Calculated properties

* Co2NiPd8 in #12: r²SCAN Co 3d PDOS per atom integrated over occupied states 7.5, Co 3d-band center vs. E_F (occupied states) -2.81 eV, Ni 3d PDOS per atom integrated over occupied states 8.7, Ni 3d-band center vs. E_F (occupied states) -1.87 eV, Pd 4d PDOS per atom integrated over occupied states 9.3, Pd 4d-band center vs. E_F (occupied states) -2.86 eV
* MgAg6Al2 in #136: r²SCAN Ag 4d PDOS per atom integrated over occupied states 9.8, Ag 4d-band center vs. E_F (occupied states) -5.45 eV, Al 3p PDOS per atom integrated over occupied states 2.9, Al 3p-band center vs. E_F (occupied states) -3.35 eV
* NH4TlBr3 in P1: r2SCAN+rVV10 H 1s PDOS per atom integrated over occupied states 0.5, occupied H 1s band centre relative to the VBM -8.47 eV, Br 4p PDOS per atom integrated over occupied states 5.4, occupied Br 4p band centre relative to the VBM -1.68 eV
* Na3LiSn2O6 in #12: r²SCAN Sn 5s PDOS per atom integrated over occupied states 0.7, occupied Sn 5s band centre relative to the VBM -5.39 eV, Sn 5p PDOS per atom integrated over occupied states 0.9, occupied Sn 5p band centre relative to the VBM -2.93 eV, O 2p PDOS per atom integrated over occupied states 5.1, occupied O 2p band centre relative to the VBM -1.34 eV
* C14H12Ag2N2O4 in #15: r2SCAN+rVV10 Ag 4d PDOS per atom integrated over occupied states 9.8, occupied Ag 4d band centre relative to the VBM -2.33 eV, C 2p PDOS per atom integrated over occupied states 2.7, occupied C 2p band centre relative to the VBM -5.60 eV, O 2p PDOS per atom integrated over occupied states 4.7, occupied O 2p band centre relative to the VBM -3.96 eV
* HfNiAl in #189: r²SCAN Hf 5d PDOS per atom integrated over occupied states 3.1, Hf 5d-band center vs. E_F (occupied states) -2.58 eV, Ni 3d PDOS per atom integrated over occupied states 8.8, Ni 3d-band center vs. E_F (occupied states) -2.48 eV, Al 3p PDOS per atom integrated over occupied states 2.5, Al 3p-band center vs. E_F (occupied states) -3.22 eV
* Zn6Ga2Al in #12: r²SCAN Al 3p PDOS per atom integrated over occupied states 2.6, Al 3p-band center vs. E_F (occupied states) -4.28 eV
* Mg3Fe3O8 in #166: r2SCAN+U Fe 3d PDOS per atom integrated over occupied states 5.7, Fe 3d-band center vs. E_F (occupied states) -5.56 eV, O 2p PDOS per atom integrated over occupied states 5.3, O 2p-band center vs. E_F (occupied states) -2.64 eV
* NbMn2Pd8 in #12: r²SCAN Nb 4d PDOS per atom integrated over occupied states 3.9, Nb 4d-band center vs. E_F (occupied states) -3.13 eV, Mn 3d PDOS per atom integrated over occupied states 5.4, Mn 3d-band center vs. E_F (occupied states) -3.25 eV, Pd 4d PDOS per atom integrated over occupied states 9.3, Pd 4d-band center vs. E_F (occupied states) -3.06 eV
* LaTa2Fe9 in #166: r²SCAN La 5d PDOS per atom integrated over occupied states 2.8, La 5d-band center vs. E_F (occupied states) -2.69 eV, La 4f PDOS per atom integrated over occupied states 0.3, La 4f-band center vs. E_F (occupied states) -1.69 eV, Ta 5d PDOS per atom integrated over occupied states 4.0, Ta 5d-band center vs. E_F (occupied states) -2.68 eV
* FePd12Cu6 in R-3: r²SCAN Fe 3d PDOS per atom integrated over occupied states 6.3, Fe 3d-band center vs. E_F (occupied states) -4.10 eV, Pd 4d PDOS per atom integrated over occupied states 9.4, Pd 4d-band center vs. E_F (occupied states) -2.69 eV, Cu 3d PDOS per atom integrated over occupied states 9.8, Cu 3d-band center vs. E_F (occupied states) -2.15 eV
* KAs4O6I in #191: r2SCAN+rVV10 O 2p PDOS per atom integrated over occupied states 4.8, occupied O 2p band centre relative to the VBM -4.32 eV, I 5p PDOS per atom integrated over occupied states 5.5, occupied I 5p band centre relative to the VBM -1.50 eV